Calculated properties

We ran r²SCAN on Ag₇Au₂ [P3̄1m, #162] and found that its imaginary dielectric function ε2 (interband only) at 0.5 eV is 61, its imaginary dielectric function ε2 (interband only) at 0.75 eV is 19, its imaginary dielectric function ε2 (interband only) at 1 eV is 7.2, its imaginary dielectric function ε2 (interband only) at 1.25 eV is 3.5, its imaginary dielectric function ε2 (interband only) at 1.5 eV is 2.0 and its imaginary dielectric function ε2 (interband only) at 2 eV is 0.85.